* a free-standing (001) film of 6 cation layers cut from monoclinic (P21/c) Hf0.5Zr0.5O2, Hf and Zr in alternate planes, with 2 HF taken up on each face per 27 Å² cell: r2SCAN+rVV10 (remark: not checked against measurements) surface stress σs parallel to the 5.11 Å side of the cell (+ tensile, − compressive) -0.40 N/m, surface stress f⊥ (perpendicular to the 5.11 Å cell edge, positive for tension) 0.25 N/m, absolute off-diagonal component of the surface stress tensor, with one axis along the 5.11 Å cell edge 0.60 N/m